Calculated properties

crystal  system  theory  remark  result
substitutional Zn at the Si site 2.6 Å below the Si-terminated (011) surface of MnP-type RhSi  axes b < a < c  BEEF-vdW on rescaled rev-vdW-DF2 geometries  the same calculation in rev-vdW-DF2 missed its lab check on pure metals  substitution energy (Zn taken from solid Zn, Si returned to solid Si) 1.41 eV; segregation energy (from the like site 4.2 Å deep, negative if this site is favored) -0.02 eV
amorphous Ti42Si8N50 with one Ti atom replaced by Mo  mean over sites  PBEsol on r2SCAN geometries  not checked against measurements; a learned potential made the glass  substitution energy (against bulk Mo and bulk Ti) 2.21 eV
Zn_Ni defect 3.3 Å beneath the Ni/Si-terminated (010) surface of NiSi  axes b < a < c  r2SCAN+rVV10 on rescaled rev-vdW-DF2 geometries  the same calculation in rev-vdW-DF2 missed its lab check on pure metals  substitution energy (Zn taken from solid Zn, Ni returned to ferromagnetic solid Ni) 2.07 eV; segregation energy (from the like site 5.0 Å deep, negative if this site is favored) -0.07 eV
Al-substituted Ru(0001) (one host atom replaced in the top layer)  -  RPBE on rescaled rev-vdW-DF2 geometries  the same calculation in rev-vdW-DF2 missed its lab check on pure metals  substitution energy (Al taken from solid Al, Ru returned to solid Ru) -1.61 eV; segregation energy (from the like site 4.2 Å deep, negative if this site is favored) -0.97 eV
substitutional Hf at the Pt site 1.0 Å below the Si-terminated PtSi(011) surface  axes b < a < c  RPBE on rescaled rev-vdW-DF2 geometries  the same calculation in rev-vdW-DF2 missed its lab check on pure metals  substitution energy (Hf taken from solid Hf, Pt returned to solid Pt) 0.88 eV; segregation energy (from the like site 4.0 Å deep, negative if this site is favored) 0.11 eV
H in place of one Ti atom 1.8 Å below the Si-terminated C54-TiSi2(111) surface  axes a < b < c, H sits at the side of the vacancy, whose formation is included  BEEF-vdW on rescaled rev-vdW-DF2 geometries  the same calculation in rev-vdW-DF2 missed its lab check on pure metals; the clean surface is partly reconstructed; metastable, as the impurity lies lower away from the site  substitution energy (H taken from gaseous ½ H2, Ti returned to solid Ti) 3.30 eV; segregation energy (from the like site 4.7 Å deep, negative if this site is favored) -0.83 eV
Br in place of one Si atom 2.1 Å below the Sc-terminated ScSi(010) surface  axes c < a < b  r2SCAN+rVV10 on rescaled rev-vdW-DF2 geometries  the same calculation in rev-vdW-DF2 missed its lab check on pure metals  substitution energy (Br taken from gaseous HBr minus ½ H2, Si returned to solid Si) 1.05 eV; segregation energy (from the like site 5.4 Å deep, negative if this site is favored) -0.43 eV
Sb-substituted Rh(110) (one host atom replaced in the top layer)  -  RPBE on rescaled rev-vdW-DF2 geometries  the same calculation in rev-vdW-DF2 missed its lab check on pure metals  substitution energy (Sb taken from gaseous SbH3 minus 3/2 H2, Rh returned to solid Rh) -3.27 eV; segregation energy (from the like site 5.2 Å deep, negative if this site is favored) -1.89 eV
Br_Si in CoSi(100) (Co/Si-terminated, site depth 3.0 Å)  -  BEEF-vdW on rescaled rev-vdW-DF2 geometries  the same calculation in rev-vdW-DF2 missed its lab check on pure metals; the clean slab may be magnetic  substitution energy (Br taken from gaseous HBr minus ½ H2, Si returned to solid Si) 5.13 eV
N in place of one Cu atom 1.2 Å below the Cu(110) surface  N relaxes off the site  RPBE on rescaled rev-vdW-DF2 geometries  the same calculation in rev-vdW-DF2 missed its lab check on pure metals; metastable, as a structure with a displaced host atom lies lower  substitution energy (N taken from gaseous NH3 minus 3/2 H2, Cu returned to solid Cu) 2.66 eV; segregation energy (from the like site 3.7 Å deep, negative if this site is favored) -1.15 eV
Cu-substituted Ta(110) (one host atom replaced in the top layer)  -  RPBE on rescaled rev-vdW-DF2 geometries  the same calculation in rev-vdW-DF2 missed its lab check on pure metals  substitution energy (Cu taken from solid Cu, Ta returned to solid Ta) 0.00 eV; segregation energy (from the like site 4.6 Å deep, negative if this site is favored) -0.62 eV
amorphous Ta4N with one Ta atom replaced by Ir  mean over sites  PBEsol on r2SCAN geometries  not checked against measurements; a learned potential made the glass  substitution energy (against bulk Ir and bulk Ta) -0.03 eV